Calculations on Ni substituting for Ir (4-fold site) in BaIr2Sn2 in Cmme (1 in 12) with HSE06 yield a DOS within ~0.4 eV of E$_F$ of 0.454 states/eV per atom.